First-principles data

| Formula | Symmetry | System | expt. | Theory | Binding energy per atom relative to free atoms [eV per atom] |
|---|---|---|---|---|---|
| tetragonal Mn2Sb | P4/nmm | - | - | r2SCAN+rVV10 | 3.42 |
| hafnium tin carbide MAX phase | - | - | - | r²SCAN | 6.77 |
| K2CuGa3Se6 (potassium copper gallium selenide) | C2/c | - | - | r²SCAN | 3.40 |
| BaCuSF (barium copper sulfur fluoride) | P4/nmm | - | - | r²SCAN | 4.71 |
| Ni3Ti-type ZrPd3 | - | geometry: r2SCAN | - | RPA | 5.05 |
| hexagonal close-packed titanium | - | - | cohesive energy = 4.87 eV per atom (heat of atomization) | r²SCAN | 4.65 |
| full-Heusler Cu2MnIn | - | - | - | r²SCAN | 3.41 |
| ZnWO4 | P2/c | on the r2SCAN structure | - | RPA | 5.31 |